Compound; Space group; System; Functional; Result
ordered Hf0.25Zr0.5Ti0.25N; I-4m2, tetragonal; neutral vacancy on the N sublattice (next to 2 Hf, 1 Ti and 3 Zr), relative to the pure elements, supercell of 32 atoms; MACE-MPA-0 (machine-learned potential); ΔEf 3.08 eV
ordered Ga0.8Al0.2P(11-20); R3m, rhombohedral; d_slab = 3.8 Å; AM05; calculated direct band gap 2.156 eV